compound	case	theory	remark	initial-state ΔBE(Zn 1s) vs. the Zn mean in the defect-free film [eV]	change in the atom's initial-state Zn 1s binding energy on introducing the defect [eV]
a-InGaZnO4 (cooling rate 3 K/ps)	Zn atom (with a share of the trapped electrons; neighbours O at 2.07, 2.12 and 2.16 Å; nearest metal Ga at 2.61 Å; 1.68 Å from the defect) at an O vacancy holding one H (charge -1; as H on metal; the missing O was bonded to 2 Ga and 1 Zn; nearest metals Ga at 1.6 Å, Zn at 1.7 Å, Ga at 2.1 Å, Ga at 3.1 Å and Zn at 3.5 Å)	DFT-r2SCAN	not checked against measurements; a learned potential made the glass; it may ionize in a larger cell; metals trap two of the electrons, and in HSE06 such forms are almost never as stable as charge +1; without the cell's charged background, about 0.2 eV higher per unit of positive charge; with the core hole its sign may differ	0.73	0.35
amorphous 1:1:2 indium-gallium-zinc oxide	Zn atom (bonded to 4 O; 2.54 Å from the defect) at interstitial H (charge +1; as a hydroxyl; nearest metals Ga at 2.3 Å, Zn at 2.4 Å, Zn at 2.5 Å, Zn at 2.6 Å and In at 3.1 Å)	DFT-r2SCAN	not checked against measurements; a learned potential made the glass; without the cell's charged background, about 0.2 eV higher per unit of positive charge; with the core hole its sign may differ	0.01	0.54
amorphous In-Ga-Zn oxide (In:Ga:Zn = 1:3:2)	Zn atom (bonded to 4 O; 3.60 Å from the defect) at an O vacancy holding two H (charge 0; as two H on metals; the missing O was bonded to 2 Ga and 1 Zn; nearest metals Ga at 1.7 Å, Zn at 2.0 Å, Ga at 2.0 Å, Ga at 3.1 Å and In at 3.4 Å)	DFT-r2SCAN	not checked against measurements; a learned potential made the glass; with the core hole its sign may differ	-0.43	0.26
amorphous 1:1:4 indium-gallium-zinc oxide	Zn atom (neighbours O at 1.97, 2.01 and 2.02 Å; H at 1.62 Å; nearest metal Zn at 2.82 Å; 1.62 Å from the defect) at an O vacancy holding two H (charge 0; as two H on metals; the missing O was bonded to 1 In and 3 Zn; nearest metals Zn at 1.9 Å, Zn at 2.1 Å, Zn at 2.3 Å, In at 2.6 Å and Zn at 3.1 Å)	DFT-r2SCAN	not checked against measurements; a learned potential made the glass; with the core hole its sign may differ	0.67	0.59
a-In-Zn-O (cation ratio In:Zn = 1:3)	Zn atom (neighbours O at 1.95, 1.95 and 2.00 Å; H at 1.58 Å; nearest metal Zn at 2.83 Å; 1.58 Å from the defect) at an O vacancy holding two H (charge 0; as two H on metals; the missing O was bonded to 1 In and 3 Zn; nearest metals Zn at 1.9 Å, Zn at 2.1 Å, Zn at 2.2 Å, In at 2.3 Å and Zn at 3.0 Å)	DFT-r2SCAN	not checked against measurements; a learned potential made the glass; with the core hole its sign may differ	0.62	0.46
amorphous 3:1:2 indium-gallium-zinc oxide	Zn atom (neighbours O at 1.94, 1.96, 2.11 and 2.18 Å; H at 1.78 Å; nearest metal Ga at 3.00 Å; 1.77 Å from the defect) at an O vacancy holding one H (charge +1; as H on metal; the missing O was bonded to 2 In, 1 Ga and 1 Zn; nearest metals Zn at 1.8 Å, In at 2.0 Å, In at 2.1 Å, Ga at 2.8 Å and Ga at 3.5 Å)	DFT-r2SCAN	not checked against measurements; a learned potential made the glass; without the cell's charged background, about 0.2 eV higher per unit of positive charge; with the core hole its sign may differ	0.22	0.26
amorphous 4:2:3 indium-gallium-zinc oxide	Zn atom (bonded to 5 O; 3.40 Å from the defect) at an O vacancy (charge +2; the missing O was bonded to 2 In and 1 Ga; nearest metals In at 2.3 Å, In at 2.3 Å, Ga at 2.4 Å, Zn at 2.6 Å and Zn at 3.4 Å)	DFT-r2SCAN	not checked against measurements; a learned potential made the glass; without the cell's charged background, about 0.2 eV higher per unit of positive charge; with the core hole its sign may differ	0.00	0.08
amorphous In-Zn oxide (In:Zn = 1:1)	Zn atom (bonded to 4 O; 3.93 Å from the defect) at an O vacancy (charge 0; the missing O was bonded to 3 In; nearest metals In at 1.8 Å, In at 1.9 Å, In at 2.7 Å, Zn at 3.0 Å and Zn at 3.3 Å)	DFT-r2SCAN	not checked against measurements; a learned potential made the glass; with the core hole its sign may differ	0.02	0.09
amorphous Ga-Zn oxide (Ga:Zn = 1:5)	Zn atom (bonded to 4 O; 2.25 Å from the defect) at interstitial H (charge -1; as a hydroxyl; nearest metals Zn at 2.2 Å, Ga at 2.3 Å, Zn at 2.5 Å, Zn at 2.6 Å and Zn at 2.7 Å)	DFT-r2SCAN	not checked against measurements; a learned potential made the glass; metals trap two of the electrons, and in HSE06 such forms are almost never as stable as charge +1; includes a lasting rearrangement of the glass; without the cell's charged background, about 0.2 eV higher per unit of positive charge; with the core hole its sign may differ	-0.54	0.06
amorphous Ga-Zn oxide (Ga:Zn = 1:1)	Zn atom (bonded to 4 O; 3.67 Å from the defect) at an O vacancy holding one H (charge -1; as H on metal; the missing O was bonded to 1 Ga and 3 Zn; nearest metals Ga at 1.5 Å, Zn at 1.7 Å, Zn at 1.8 Å, Zn at 2.0 Å and Ga at 3.3 Å)	DFT-r2SCAN	not checked against measurements; a learned potential made the glass; metals trap two of the electrons, and in HSE06 such forms are almost never as stable as charge +1; without the cell's charged background, about 0.2 eV higher per unit of positive charge; with the core hole its sign may differ	-0.16	0.03
amorphous In-Ga-Zn oxide (In:Ga:Zn = 4:1:1)	Zn atom (neighbours O at 1.89, 1.99 and 2.11 Å; H at 1.66 Å; nearest metal Ga at 2.74 Å; 1.66 Å from the defect) at interstitial H (charge -1; as H on metal; nearest metals Zn at 1.7 Å, In at 2.1 Å, Ga at 2.2 Å, In at 3.2 Å and In at 3.7 Å)	DFT-r2SCAN	not checked against measurements; a learned potential made the glass; usually not the lowest form at this charge; includes a lasting rearrangement of the glass; without the cell's charged background, about 0.2 eV higher per unit of positive charge; with the core hole its sign may differ	0.63	0.74
amorphous 1:3:6 indium-gallium-zinc oxide	Zn atom (bonded to 4 O; 3.13 Å from the defect) at an O vacancy holding one H (charge +1; as H on metal; the missing O was bonded to 2 Ga and 2 Zn; nearest metals Ga at 1.9 Å, Zn at 2.1 Å, Zn at 2.5 Å, Ga at 3.0 Å and Zn at 3.1 Å)	DFT-r2SCAN	not checked against measurements; a learned potential made the glass; without the cell's charged background, about 0.2 eV higher per unit of positive charge; with the core hole its sign may differ	0.08	0.11